DFT results

Crystal, Symmetry, Functional, Result
CdAlSbSe, "Pmn2_1, No. 31", r2SCAN+rVV10, "electron mass in the lightest direction 0.11 mₑ; electron mass in the heaviest direction 0.13 mₑ; density-of-states mass of the electrons 0.12 mₑ; electrons' distance to the next band at their edge 0.81 eV; electrons' least distance to the next band, among the states near their edge 0.72 eV; hole mass in the lightest direction 0.13 mₑ"
GaAlTeO6, "P312, No. 149", PBE, electron mass in the lightest direction 0.252 mₑ; electron mass in the heaviest direction 0.252 mₑ; density-of-states mass of the electrons 0.245 mₑ; electrons' distance to the next band at their edge 4.76 eV; hole mass in the lightest direction 1.30 mₑ; hole mass in the heaviest direction 13.69 mₑ
LiSbS2, "R-3m, No. 166", PBE, "electron mass in the lightest direction 0.21 mₑ; electron mass in the heaviest direction 3.61 mₑ; density-of-states mass of the electrons 0.48 mₑ; electrons' distance to the next band at their edge 1.21 eV; electrons' least distance to the next band, among the states near their edge 0.96 eV; hole mass in the lightest direction 0.69 mₑ"
indium sulfide (In2S3), "R3m, No. 160", r2SCAN, "electron mass in the lightest direction 0.19 mₑ; electron mass in the heaviest direction 0.20 mₑ; density-of-states mass of the electrons 0.19 mₑ; electrons' distance to the next band at their edge 1.99 eV; electrons' least distance to the next band, among the states near their edge 1.91 eV; hole mass in the lightest direction 1.18 mₑ"
thallium platinum hafnium sulfide (Tl2PtHfS4), "I4/mcm, No. 140", PBE, "electron mass in the lightest direction 0.16 mₑ; electron mass in the heaviest direction 1.13 mₑ; density-of-states mass of the electrons 1.06 mₑ; electrons' distance to the next band at their edge 0.52 eV; electrons' least distance to the next band, among the states near their edge 0.39 eV; hole mass in the lightest direction 0.55 mₑ"
lithium magnesium bismuth antimonide (LiMg4BiSb2), "R-3m, No. 166", r2SCAN, "electron mass in the lightest direction 0.23 mₑ; electron mass in the heaviest direction 0.44 mₑ; density-of-states mass of the electrons 1.03 mₑ; electrons' distance to the next band at their edge 0.21 eV; electrons' least distance to the next band, among the states near their edge 0.00 eV; hole mass in the lightest direction 0.14 mₑ"
Tl2PtTiS4, I4/mcm, PBE, electron mass in the lightest direction 0.132 mₑ; electron mass in the heaviest direction 1.323 mₑ; density-of-states mass of the electrons 0.864 mₑ; electrons' distance to the next band at their edge 0.61 eV; hole mass in the lightest direction 0.365 mₑ; hole mass in the heaviest direction 1.468 mₑ
calcium magnesium silicide (Ca3MgSi2), "P2_1/m, No. 11", r2SCAN, "electron mass in the lightest direction 0.11 mₑ; electron mass in the heaviest direction 0.98 mₑ; density-of-states mass of the electrons 0.37 mₑ; electrons' distance to the next band at their edge 1.13 eV; electrons' least distance to the next band, among the states near their edge 0.90 eV; hole mass in the lightest direction 0.21 mₑ"
Be2AlAsSe2, "Pmn2_1, No. 31", r2SCAN+rVV10, "electron mass in the lightest direction 0.24 mₑ; electron mass in the heaviest direction 0.78 mₑ; density-of-states mass of the electrons 0.40 mₑ; electrons' distance to the next band at their edge 1.32 eV; electrons' least distance to the next band, among the states near their edge 1.15 eV; hole mass in the lightest direction 0.17 mₑ"
LiCuTeBr6, "R3, No. 146", r2SCAN+D4, "electron mass in the lightest direction 3.22 mₑ; electron mass in the heaviest direction 3.24 mₑ; density-of-states mass of the electrons 6.29 mₑ; electrons' distance to the next band at their edge 0.18 eV; electrons' least distance to the next band, among the states near their edge 0.05 eV; hole mass in the lightest direction 3.44 mₑ"
potassium scandium telluride (KScTe2), "R-3m, No. 166", "a calculation of effective masses (r2SCAN on HSE06's structure, without spin-orbit coupling)", "electron mass in the lightest direction 0.60 mₑ; electron mass in the heaviest direction 1.31 mₑ; density-of-states mass of the electrons 2.15 mₑ; electrons' distance to the next band at their edge 1.11 eV; electrons' least distance to the next band, among the states near their edge 0.99 eV; mean hole mass 0.45 mₑ"
MgSbAsO6, P312, PBE, "electron mass in the lightest direction 0.31 mₑ; electron mass in the heaviest direction 0.39 mₑ; density-of-states mass of the electrons 0.32 mₑ; electrons' distance to the next band at their edge 2.68 eV; electrons' least distance to the next band, among the states near their edge 2.58 eV; hole mass in the lightest direction 1.90 mₑ"